{"compound": "Ti on Si's site with added H near the interface of Si4O5N2 on Si(001)", "system": "3.1 Å into the Si from interface 1", "method": "TASK", "remark": "one site in one model; one charge is only metastable; the passivant doesn't stay bonded at the defect; includes a wider rearrangement of the stack; not checked against measurements", "+1/0 CTL with respect to the VBM of Si [eV]": -0.02}
{"compound": "H_i near the interfaces of the HfO2/SiO2/Si(110) stack", "system": "1.2 Å into the Si from interface 1, the upper (110) face of Si against SiO2, bonded to 1 O at charge +1, bonded to 1 Si at charge -1", "method": "r²SCAN", "remark": "one site in one model; its depth differs with its charge; the same calculation in HSE06 missed its lab check", "+1/-1 CTL with respect to the VBM of Si [eV]": 0.53}
{"compound": "near-interfacial oxygen vacancy in the Al2O3/Si(001) system", "system": "depth 5.3 Å in a-Al2O3 from interface 2, the lower face of Si(001), with 3 Al nearest neighbours", "method": "r²SCAN", "remark": "one site in one model; one charge is only metastable; includes a wider rearrangement of the stack; not converged with the cell's size; a lower structure may be missing; the same calculation in HSE06 missed its lab check", "+2/+1 CTL with respect to the VBM of Si [eV]": 1.04}
{"compound": "Fe at an interstitial site near the interface between (001)-oriented silicon and its SiO2 overlayer in model 2", "system": "d = 1.5 Å into Si from interface 1, O-bonded (4) for q = +2, Si-bonded (6) for q = -2", "method": "HISS", "remark": "one site in one model; one charge is only metastable; includes a wider rearrangement of the stack; its rebonding leaves an atom further out short of a bond; the defect moves or rebonds away from this site", "-1/-2 CTL with respect to the VBM of Si [eV]": 2.53}
{"compound": "near-interfacial nitrogen vacancy in the Si2N2O/Si(001) system", "system": "0.2 Å into Si from interface 1, 3-fold Si-coordinated site", "method": "r²SCAN", "remark": "one site in one model; the same calculation in HSE06 missed its lab check", "0/-1 CTL with respect to the VBM of Si [eV]": 0.53}
{"compound": "vacant O site near the interface of the ZrO2/SiO2 stack on the (001) face of Si", "system": "d = 4.7 Å on the amorphous ZrO2 side of interface 3 (second SiO2/ZrO2 interface), coordinated by 3 Zr", "method": "HSE06", "remark": "one site in one model; one charge is only metastable; the glass itself may hold the carrier; the defect moves or rebonds away from this site; not converged with the cell's size; a lower structure may be missing; this method missed its lab check", "+2/-1 CTL with respect to the VBM of Si [eV]": 1.37, "energy from the +2/-1 defect level up to the conduction band minimum of silicon [eV]": -0.25, "(+2/-1) charge transition level above the VBM of amorphous ZrO2 [eV]": 4.59, "E_CBM(a-ZrO2) − ε(+2/-1) [eV]": 0.47, "(+2/-1) charge transition level above the VBM of amorphous SiO2 [eV]": 5.22, "E_CBM(a-SiO2) − ε(+2/-1) [eV]": 2.25}
{"compound": "V_Si near the HfO2/Si(001) interface", "system": "3.0 Å into the Si from interface 2, the lower (001) face of Si against HfO2, at a site bonded to 4 Si", "method": "TASK", "remark": "one site in one model; one charge is only metastable; a nearby site is lower; a lower state of another sort isn't counted; not converged with the cell's size; the same calculation in HSE06 missed its lab check", "+2/+1 CTL with respect to the VBM of Si [eV]": -0.33}
{"compound": "near-interfacial nitrogen vacancy in the Si3N4/Si(111) system", "system": "3.2 Å deep in the a-Si3N4 layer measured from interface 1, bonded to 3 Si", "method": "r²SCAN", "remark": "one site in one model; the same calculation in HSE06 missed its lab check", "+1/0 CTL with respect to the VBM of Si [eV]": 0.05, "0/-1 CTL with respect to the VBM of Si [eV]": 0.67}
{"compound": "vacant O site near the interface of the Hf0.5Zr0.5O2/SiO2 stack on the (001) face of Si", "system": "Hf-coordinated site (CN = 3) in a-Hf0.5Zr0.5O2, d = 1.7 Å from interface 2, the first SiO2/Hf0.5Zr0.5O2 junction", "method": "r²SCAN", "remark": "one site in one model; not converged with the cell's size; a lower structure may be missing; the same calculation in HSE06 missed its lab check", "+2/0 CTL with respect to the VBM of Si [eV]": 0.39}